Computed values

r2SCAN+rVV10 with HSE06 band edges predicts that Sr2Sn(101) [Pnma]/HfO2(10-1) [P21/c] has a valence offset (film less substrate) of 3.94 eV and a conduction offset (film less substrate) of -1.20 eV.
r2SCAN+rVV10 with HSE06 band edges gives CaTiO3(001) [Pnma]/CaF2(110) [Fm-3m] a valence offset (film less substrate) of 2.15 eV and a conduction offset (film less substrate) of -3.41 eV.
r2SCAN+rVV10 with HSE06 band edges predicts that BaBiO3(111) [C2/m]/AgAlSe2(101) [I-42d] has a valence offset (film less substrate) of -0.157 eV and a conduction offset (film less substrate) of -1.88 eV.
r2SCAN+rVV10 with HSE06 band edges gives Cu2ZnSnS4(001) [I-4]/LaAlO3(100) [Pm-3m] a valence offset (film less substrate) of 2.11 eV and a conduction offset (film less substrate) of -1.43 eV.